crystal & space group & case & method & remark & result \\
\hline
monoclinic HfO₂ & P2₁/c, No. 14 & Zr_Hf–Nᵢ, charge +2, spin 1/2, about C1 symmetry, nucleus: O with 3 Hf at 2.08 to 2.26 Å and 1 Zr at 2.20 Å, 2.42 Å from the atom with the most spin & DD-PBE0 on HSE06 geometries & - & isotropic ¹⁷O hyperfine coupling a -12.6 MHz; axial ¹⁷O hyperfine coupling b (A∥ = a + 2b) -3.58 MHz; quadrupole coupling eQVzz/h of ¹⁷O -1.14 MHz; net spin on the atom (in its Voronoi cell) 0.020 electrons \\
hexagonal La₂O₃ & P3̄m1, No. 164 & Oᵢ–Oᵢ, charge -1, spin 1/2, about C1 symmetry, nucleus: O with 4 La at 2.34 to 2.41 Å and 2 O at 2.41 to 2.56 Å, 2.41 Å from the atom with the most spin & HSE06 & this charge is never the stable one & isotropic ¹⁷O hyperfine coupling a -25.6 MHz; axial ¹⁷O hyperfine coupling b (A∥ = a + 2b) -22.1 MHz; quadrupole coupling eQVzz/h of ¹⁷O -1.22 MHz; field-gradient asymmetry η 0.13; net spin on the atom (in its Voronoi cell) 0.127 electrons; net s spin on the atom (in its PAW sphere) 0.004 electrons \\